1. Al3S6Y (P4/ncc): r²SCAN B_0 37 GPa
2. Co3NiTe8 (P2/m): r²SCAN B_0 70 GPa
3. TiMoN2 (R-3m): r²SCAN B_0 325 GPa
4. Cr2O8Zr (Pmn21): r²SCAN B_0 28 GPa
5. Cd4HgTe5 (R3m): r2SCAN+rVV10 B_0 43 GPa
6. Ti13Nb3N16 (Pm-3m): r²SCAN B_0 303 GPa
7. AlFe4Mn (Pmma): r²SCAN B_0 130 GPa
8. Al6MgO16Sc4 (C2/m): r²SCAN B_0 156 GPa
9. HN2O2Ra2V (Pnma): r2SCAN+D4 B_0 65 GPa
10. Mg6N16Ti9 (P2/m): r²SCAN B_0 205 GPa
11. ThCuAu8 (Cmcm): r²SCAN B_0 134 GPa
12. NaS3Th2 (P-3m1): r²SCAN B_0 63 GPa
13. α-As2BaZn2 (Pnma): r2SCAN+rVV10 B_0 62 GPa
14. Cs2O2Sr (R-3m): r²SCAN B_0 17 GPa
15. Te18Zr13 (P-31m): r2SCAN+D3 B_0 50 GPa
16. Au3Cd3In4 (Im-3m), NSP calculation: r²SCAN B_0 73 GPa
17. N8P4PbSn (Pc): r2SCAN+rVV10 B_0 107 GPa
18. Pt8Ru (P4/nmm): r²SCAN B_0 280 GPa
19. Cd13S12Te (R-3): r2SCAN+rVV10 B_0 82 GPa
20. Hf3Ti3N5 (C2/m): r²SCAN B_0 230 GPa
21. HfO6V4 (Pnma): r2SCAN+U B_0 165 GPa
22. CoIrSi2 (P21/m): r²SCAN B_0 224 GPa
23. BiSbO2S (P21/m): r2SCAN+D4 B_0 23 GPa
24. SnGe2O6 (P42/mnm): r2SCAN+U B_0 234 GPa